Q: What does RPBE at r2SCAN's lattice give for O on N's site next to Zr on Al's site in wurtzite AlN (P63mc) (charge -2, C1 symmetry)?
A: The mean separation of the defect's oxygen atom from 2 neighbouring aluminum atoms is 1.835 Å.